Within DFT (r2SCAN), orthorhombic Cu4O(PO4)2 in Pnma is found to have a pressure derivative of the band gap of -0.4 meV/GPa, a calculated change in band gap per unit volumetric strain of 0.04 eV, a calculated logarithmic volume derivative of the minimum direct bandgap of 0.38 eV, a normalized volume derivative of the magnetic moment, (V/M)(dM/dV) of 0.01 and a bulk modulus (K) of 102 GPa.
Within DFT (r2SCAN), tetragonal AgBiMo2O8 in I-4m2 is found to have a pressure derivative of the band gap of -42.9 meV/GPa, a calculated change in band gap per unit volumetric strain of 3.74 eV, a calculated logarithmic volume derivative of the minimum direct bandgap of 3.57 eV and a bulk modulus (K) of 87.2 GPa.
rhombohedral LaZr3F15 in R3m was studied in DFT (r2SCAN), where its pressure derivative of the band gap equals 64.8 meV/GPa, its calculated change in band gap per unit volumetric strain equals -4.85 eV, its calculated logarithmic volume derivative of the minimum direct bandgap equals -4.41 eV and its bulk modulus (K) equals 74.8 GPa.
Within DFT (r2SCAN), Cu2(CH4N2S)(CN)2 in P21 is found to have a pressure derivative of the band gap of -112 meV/GPa, a calculated change in band gap per unit volumetric strain of 2.14 eV, a calculated logarithmic volume derivative of the minimum direct bandgap of 1.91 eV and a bulk modulus (K) of 19.0 GPa.